Computed values

germanium carbide [P63/mmc, no. 194] (P = 1.5 GPa) was studied in r2SCAN+D3(BJ), where its unit-cell edge length a equals 3.204 Å, its cell length c equals 6.941 Å, its ρ equals 4.554 g cm⁻³, its mean NN distance equals 1.850 Å, its minimum first-shell coordination distance d_min of Ge equals 1.850 Å and its maximum first-shell Ge–neighbour separation r_max equals 1.850 Å. Within MACE-MPA-0 (machine-learned potential), SnSiGe2 [P-4m2, no. 115] is found to have an average volume per atom of 25.0 A^3/atom.